Calculated properties

Pd₂Ni₂Ti₂ZrAs₄ in #6 by r2SCAN => elastic constant (C11) 194 GPa, elastic constant (C12) 107 GPa, elastic constant (C13) 94.4 GPa, elastic constant (C22) 214 GPa, elastic constant (C23) 111 GPa, elastic constant (C33) 256 GPa
ZrAl3-type InPd₃ in #139 by r2SCAN => elastic constant (C11) 214 GPa, elastic constant (C12) 122 GPa, elastic constant (C13) 146 GPa, elastic constant (C33) 198 GPa, elastic constant (C44) 82.9 GPa, elastic constant (C66) 58.4 GPa
calcium hafnate (CaHfO₃) in #99 by r2SCAN => elastic constant (C11) 282 GPa, elastic constant (C12) 70.4 GPa, elastic constant (C13) 102 GPa, elastic constant (C33) 181 GPa, elastic constant (C44) 10.7 GPa, elastic constant (C66) 81.5 GPa
Ru₂CoSc₃ in #65 by r2SCAN => elastic constant (C11) 208 GPa, elastic constant (C12) 110 GPa, elastic constant (C13) 75.5 GPa, elastic constant (C22) 206 GPa, elastic constant (C23) 71.4 GPa, elastic constant (C33) 243 GPa